Q: What does PBEsol give for the band of the Si-O stretch of OH bonded to Si (mixed with the bend of OH bonded to Si; motion of the slab's own bonds; 6 modes per cell) at the reacting site before the step O-H* + SiMe3(OEt) → O-SiMe2(OEt)* + CH4 on (101)-oriented alpha-cristobalite SiO₂ with 4.9 Q3 Si-OH surface sites per nm² (1.6 nm² cell) (remark: such values missed their lab check in r2SCAN+rVV10)?
A: The harmonic wavenumber (intensity-weighted mean) is 906 cm-1.